Formula & Symmetry & Case & Theory & Remark & Result \\
\hline
diffusion of the pair of substitutional Sb and a vacancy on Si sites along the (114)[1-10] symmetric tilt grain boundary in C11b MoSi2 & - & - & PBEsol & not checked against measurements & migration barrier (along [1-10]) 3.47 eV; migration barrier (along [22-1]) 4.34 eV; migration barrier in the easiest direction minus the bulk's 2.49 eV; migration barrier in the easiest direction minus the bulk's, plus the segregation energy -0.85 eV \\
W & Im-3m, No. 229 & randomly distributed Ga_W substitutional defects, 12.0 per 100 lattice sites, atoms at rest, averaged over directions & r²SCAN + Kubo-Greenwood on PBEsol geometries & spin-orbit coupling, which is left out, would probably raise it & residual resistivity 132 μΩ cm; residual resistivity per defect concentration 11 μΩ cm per % of sites \\
aqueous cleavage of the Si-Si bond of SiF3-SiH2CH3 (a cluster model of carbon-doped silicon) by water & - & 3 further explicit waters, in pure water, associative path & DLPNO-CCSD(T)/CBS//B3LYP-D4 plus ωB97M-V/SMD solvation & this method missed its lab check & Gibbs energy of the reactant complex relative to the separated reactants (25 °C) 24.8 kJ/mol; Gibbs energy of the first transition state relative to the separated reactants (Si-O forms, 25 °C) 29.5 kJ/mol; Gibbs energy of the first intermediate relative to the separated reactants (adduct, 25 °C) 28.7 kJ/mol; Gibbs energy of the second transition state relative to the separated reactants (Si-O forms, 25 °C) 55.0 kJ/mol; Gibbs energy of the second intermediate relative to the separated reactants (adduct, 25 °C) 51.0 kJ/mol; Gibbs energy of the third transition state relative to the separated reactants (Si-Si breaks and H transfer, 25 °C) 146.1 kJ/mol \\
polar-oriented Al0.25Ga0.75N with Si3N4 overlayers & - & Si atom (bonded to 3 N at 1.79 to 1.86 Å and 1 Ga at 2.47 Å; 1.6 Å from the defect's centre; 0.8 Å into the amorphous Si3N4 from the interface at the N face (000-1) of Al0.25Ga0.75N) at an N vacancy (charge -1; 0.8 Å into the Al0.25Ga0.75N from the interface at the N face (000-1) of Al0.25Ga0.75N) in a stack & r²SCAN ΔSCF on HSE06 geometries & atoms' shifts narrowly missed their lab check; one small model of the interface; the frozen core made Si's shifts 12% too large in test molecules & core-level Si 2p binding-energy shift (relative to the mean line inside the amorphous Si3N4 without the defect) -1.03 eV \\
hydroxyl-terminated α-Al2O3(0001) at a bridging OH coverage of 15.3 nm⁻² & - & C atom (in C2H5Al; bonded to 3 H and Al) of the adsorbed product of the step O-AlMe2* + O → O-AlMe(CH2)* + OH (earlier: AlMe3 monomer binds at O-H and loses Me as CH4), coverage 0.73 per nm² & r²SCAN+rVV10 & the product may have lower forms & shortest bond length C-H 1.09 Å; longest bond length C-H 1.10 Å; bond length C-Al 1.99 Å; height above the adsorbate-free surface's top heavy atom 2.7 Å \\
outward diffusion of N at the Ru(10-11) surface & - & 1.5 N atoms/nm², from its most stable site 2.15 to 4.3 Å deep to that up to 2.15 Å deep & RPBE on rescaled rev-vdW-DF2 geometries & the same calculation in rev-vdW-DF2 missed its lab check & overall barrier (without zero-point energy) 1.09 eV \\
rutile (TiO2) & - & Ru_Ti defect, charge +3, spin 1/2, about Cs symmetry, nucleus: Ti with 6 O at 1.88 to 2.14 Å, 3.68 Å from the atom with the most spin, mean of 4 alike & PBEsol on HSE06 geometries & - & net spin on the atom (in its Voronoi cell) 0.004 electrons \\
homogeneous gas reaction in which PtCl2(CO)2 oxidatively adds H2S to afford PtH(SH)Cl2(CO)2 & - & - & ωB97X-D3(BJ) & - & activation entropy at 298 K and 1 bar (from separated reactants, singlet path) -142.0 J/(mol K); zero-point contribution to the activation enthalpy (from separated reactants, singlet path) 0.2 kJ/mol \\
amorphous AlOF & - & ligand transfer F* + Zn(CH3)2 → CH3* + ZnF(CH3), which hands CH3 to a top Al atom (originally bonded to 4 F and 2 O), 1.39 nm² cell & rev-vdW-DF2//r²SCAN+rVV10 & not checked against measurements; one site of one small amorphous model; the starting site has a lower form & adsorption energy before reaction (negative if bound) -0.40 eV; reaction energy (from the separated reactants to the separated products) 1.16 eV; reaction energy (from the separated reactants to the adsorbed products, before desorption) -0.09 eV; desorption energy of the gaseous product 1.25 eV \\
(101) surface of α-cristobalite SiO2 with 4.9 Q³ silanols per nm² & - & reaction O-AlBr2* + H2O → O-AlBr(OH)* + HBr (co-reactant's ligand exchange; following O-H* + AlBr3 → O-AlBr2* + HBr; the grafted Al is bonded to one O and one OH of the surface), 1.63 nm² cell & HSE06-D3(BJ)//r²SCAN+rVV10 with a CCSD(T) cluster correction & r2SCAN+rVV10 missed its lab check on barriers; a higher saddle may lie on the way; a lower path may exist; the products lie above the transition state; the saddle covers only part of the step & activation barrier (from the adsorbed state) 1.25 eV; transition-state energy (relative to the separated reactants) 0.24 eV; overall barrier (largest rise from any state to a later one, desorption included) 1.58 eV \\
the reaction Ni(CO)4* → Ni(CO)3* + CO* on Ni-terminated δ-Ni2Si(100) (axes b < a < c) precovered with 7.6 H per nm² & - & 1.05 nm² cell & rev-vdW-DF2 & the barrier may be too high, as the path starts above the reactants' lowest state; the layer rearranges into a higher form than its reference, and a lower one may exist & Ni-C distance in the transition state (breaking bond) 2.74 Å; magnitude of the transition state's imaginary frequency (rigid slab) 24 cm-1; net Bader charge on the adsorbate in the transition state -0.50 e; zero-point correction to the forward barrier 0.00 eV \\
non-crystalline Ga2O3 & - & O atom (bonded to 3 Ga; 3.46 Å from the defect) (the higher in shift of 2 such) at interstitial H (charge +1; as a hydroxyl; nearest metals Ga at 2.4 Å, Ga at 2.4 Å, Ga at 2.5 Å, Ga at 2.5 Å and Ga at 2.6 Å) & r²SCAN & not checked against measurements; a learned potential made the glass; without the cell's charged background, about 0.2 eV higher per unit of positive charge; with the core hole its sign may differ & initial-state O 1s binding-energy shift (relative to its element's mean in the defect-free film) 0.12 eV; initial-state O 1s binding-energy shift (relative to the same atom without the defect) 0.25 eV \\
one H atom on free-standing monolayer h-BN with a 21.8° tilt boundary of pentagons and heptagons, with B-B bonds & - & the relaxed defect's two sides differ, and one is called the upper, where it lands from above & RPBE-D3(0) on r²SCAN+rVV10 geometries & - & net spin moment 1 μB \\
second intermediate in the cleavage of the Mo–O bond of the MoO3 cluster model MoO2(OH)-OMoO2OH by HF2⁻ in aqueous solution & - & 4 further explicit waters, etchant at 1 mol/L, a path on which the metal first binds the new group; at this point: with the bond whole and a new group other than water on the metal & B3LYP-D4/C-PCM & - & Mo-O distance (bond to the leaving group) 1.939 Å \\
monoclinic HfO2 & P21/c, No. 14 & N_i–Nb_Hf pair, charge +1, spin 1/2, about C1 symmetry, nucleus: O with 3 Hf at 2.05 to 2.08 Å and 1 O at 2.36 Å, 3.17 Å from the atom with the most spin & HSE06 & this charge is never the stable one & net p spin on the atom (in its PAW sphere) 0.029 electrons \\
amorphous In-Ga oxide (In:Ga = 2:1) & - & O atom (bonded to 2 In and 1 Ga; 3.58 Å from the defect) at an O vacancy (charge +2; the missing O was bonded to 2 In and 1 Ga; nearest metals Ga at 2.1 Å, In at 2.3 Å, In at 2.4 Å, In at 3.4 Å and In at 3.6 Å) & HSE06 on r²SCAN geometries & such values missed their lab check; a learned potential made the glass & quadrupole coupling C_Q of ¹⁷O 5.19 MHz \\